Ag2GaBSe4 [I-4] by ensemble Monte Carlo (on r²SCAN's valleys corrected by HSE06) -> electron v_avg from x = 0 to 50 nm under an applied field of 100 kV/cm 3.56 10⁷ cm/s, electron v_d (100 kV/cm) 0.86 10⁷ cm/s
Ag2CdSiTeSe3 [Cm] by ensemble Monte Carlo (on r²SCAN's valleys corrected by HSE06) -> electron v_avg from x = 0 to 50 nm under an applied field of 100 kV/cm 3.65 10⁷ cm/s, electron v_d (100 kV/cm) 0.80 10⁷ cm/s
CuMg2InS4 [Pmn21], bands: hse06, direction: fastest, kelvin: 300, field: 100, length: 50 by ensemble Monte Carlo (on r²SCAN's valleys corrected by HSE06) -> electron v_avg from x = 0 to 50 nm under an applied field of 100 kV/cm 1.86 10⁷ cm/s, MC-simulated electron mobility μ_n along the applied field 500 cm² V⁻¹ s⁻¹
MgZn2P2 [P-3m1] by ensemble Monte Carlo (on r²SCAN's valleys corrected by HSE06) (remark: with couplings borrowed from higher states) -> electron v_avg from x = 0 to 50 nm under an applied field of 100 kV/cm 1.46 10⁷ cm/s, electron v_d (100 kV/cm) 1.34 10⁷ cm/s